Th2HfPt3Sn3 (space group Imm2) | DFT-r2SCAN | crystal density 11.90 g/cm3 | E_hull (compound itself excluded from the hull) 37 meV per atom | cohesion energy 6.12 eV per atom
Fe3Sb (space group P63/mmc) | DFT-r2SCAN | enthalpy of formation 0.07 eV per atom
Eu2K3O6Ta (space group C2/m) | DFT-r2SCAN | net magnetization 1.17 μB/atom
FeHNa2O5Pt (space group C2/m) | PET-OMat, harmonic, on a structure that the potential relaxed and DFT didn't | frequency of the softest zone-centre optic mode with a machine-learning interatomic potential (negative when imaginary) 73 cm⁻¹ | MLIP highest zone-center phonon frequency without the non-analytical correction 3456 cm⁻¹ | MLIP-predicted frequency of the softest cell-doubling mode (negative for an unstable mode) 33 cm⁻¹ | MLIP minimum phonon frequency ω_min (negative if imaginary, otherwise 0) 0 cm⁻¹ | MLIP maximum phonon frequency 3461 cm⁻¹ | ⟨ωph⟩ (ML potential) 459 cm⁻¹